Computed values

## CaAg4Zn2 (I4/mmm)
BLYP results
remark: doubtful: it includes the strain energy of another functional's geometry
ΔE_f: -0.19 eV per atom

## Sc4Hf3ZrIr4Co4 (P-43m)
PBEsol results
ΔE_f: -0.68 eV per atom

## Tl2ZnF4 (I4/mmm)
r2SCAN+SOC results
ΔE_f: -2.16 eV per atom

## HfZr3Co4Ni4In4 (P-43m)
PBEsol results
ΔE_f: -0.36 eV per atom

## Cd2MgSSe2 (#36)
r2SCAN results
ΔE_f: -1.04 eV per atom

## Br12CsPb4Rb3 (#229)
HSE06 results
ΔE_f: -1.41 eV per atom

## AgLa10Pb6Zn (#162)
PBEsol results
ΔE_f: -0.54 eV per atom

## AgAlO2 (#122)
LDA results
remark: doubtful: it includes the strain energy of another functional's geometry
ΔE_f: -2.06 eV per atom

## B2BaBe2F2O6Zn (#147)
PBEsol results
ΔE_f: -2.76 eV per atom

## BaAgF5 (P-1)
HSE06 results
ΔE_f: -2.35 eV per atom

## BC2Mo2Sc2 (#1)
HSE06 results
ΔE_f: -0.41 eV per atom

## Te3Y2 (#70)
LDA results
remark: doubtful: it includes the strain energy of another functional's geometry
ΔE_f: -1.46 eV per atom

## AsGaIn5NP4 (#146)
r2SCAN results
ΔE_f: -0.31 eV per atom

## Pd2Yb (#227)
SCAN results
ΔE_f: -0.95 eV per atom

## Pd7Cu4Ga (P-3m1)
r2SCAN+rVV10 results
ΔE_f: -0.23 eV per atom

## Ca6S5Se (#12)
r2SCAN results
ΔE_f: -2.43 eV per atom